SrSiN2 (space group No. 14)
functional: r²SCAN
ρ: 4.33 g/cm^3
decomposition energy ΔEd (compound minus competing phases): -90 meV/atom
E_coh per atom: 5.40 eV per atom

Zr5As2Te4 (space group No. 166)
functional: r²SCAN+rVV10
ρ: 6.91 g/cm^3
decomposition energy ΔEd (compound minus competing phases): 9 meV/atom
E_coh per atom: 5.35 eV per atom
total DOS at the Fermi energy: 0.28 per eV per atom

potassium iron oxide (K13Fe4O17) (space group No. 2)
functional: r²SCAN+U
ρ: 2.69 g/cm^3
decomposition energy ΔEd (compound minus competing phases): 75 meV/atom

barium gold scandium oxide (Ba2AuScO4) (space group No. 123)
functional: r²SCAN
ρ: 6.79 g/cm^3

lithium scandium silicide (LiSc2Si2) (space group No. 127)
functional: GGA-PBE
ρ: 2.81 g/cm^3
decomposition energy ΔEd (compound minus competing phases): 54 meV/atom
E_coh per atom: 4.42 eV per atom
total DOS at the Fermi energy: 0.70 per eV per atom

strontium nickel phosphide (SrNi2P2) (space group No. 139)
functional: r²SCAN+rVV10
ρ: 5.36 g/cm^3
decomposition energy ΔEd (compound minus competing phases): 3 meV/atom
E_coh per atom: 4.65 eV per atom
total DOS at the Fermi energy: 0.58 per eV per atom

magnesium platinum oxide (Mg2PtO4) (space group No. 65)
functional: r²SCAN
ρ: 6.60 g/cm^3
decomposition energy ΔEd (compound minus competing phases): 17 meV/atom
E_coh per atom: 4.92 eV per atom

LiCoSb (space group F-43m)
functional: r²SCAN
ρ: 5.69 g/cm^3
E_coh per atom: 3.05 eV per atom
total DOS at the Fermi energy: 0.45 per eV per atom